| compound | symmetry | system | functional | result |
|---|---|---|---|---|
| Ga$_3$NPSb | P3m1 | under 4 GPa | GGA-PBEsol | D(E) averaged from about 0.2 eV below to about 0.2 eV above E$_F$ 0.205 states/eV per atom |
| ordered AgI$_{0.25}$Cl$_{0.75}$ | Pm$\bar{3}$m | - | GGA-PBEsol | hole eff. mass (directional harmonic avg.) 0.414 mₑ; G$_{VRH}$ 10.30 GPa; Young's modulus (Voigt–Reuss–Hill average) 29.04 GPa; highest Gamma-point phonon wavenumber of the calculated cell 162.2 cm-1; ν$_H$ 0.410; polycrystalline longitudinal sound velocity 3.284 km s⁻¹ |
| ordered In$_{0.25}$Ga$_{0.75}$P$_{0.5}$Sb$_{0.5}$ | P$\bar{4}$m2 | -1% (001) biaxial strain | LDA | strain energy E$_s$ 1.632 meV atom⁻¹; mean in-plane normal stress in the tension-positive convention -1.050 GPa |
| CaFeOS | P2$_1$ | - | r²SCAN+rVV10 | total magnetic moment per atom 0.00 Bohr magnetons per atom |
| ordered In$_{0.5}$Al$_{0.5}$P$_{0.75}$As$_{0.25}$ | R3m | [0001] axis strained uniaxially by +2% | r²SCAN | ⟨ε$_⊥$⟩ -0.420 % |
| D019 InTi$_3$ | P6$_3$/mmc | - | GGA-PBEsol | cell volume per atom 17.5 Å3/atom |
| lead bromide | P3m1 | - | rVV10 | lowest zone-center optical phonon frequency (negative if imaginary) 17.71 cm-1 |
| AsBiNbTa | Pc | - | HSE06 | calculated bandgap 0.00 eV |